| compound | space group | system | functional | result |
|---|---|---|---|---|
| PdNi3Si4 | Pm, monoclinic | +2% biaxial strain in the (001) plane | LDA | longest Si–X distance (X = first-shell neighbor) 2.813 Å; strain along the (001) plane normal -2.126 % |
| In5PAs4 | I-4 | - | SevenNet-0 (machine-learned potential) | min. optical phonon freq. at Γ (imag. as negative) 59.59 cm-1 |
| CdGe2Br6 | P-3m1 | - | optB88-vdW | computed smallest direct gap 2.234 eV |
| ordered PbS0.5Se0.5 | - | sheet | AM05 | mean in-plane stiffness (2D Young's modulus) 49.89 N/m |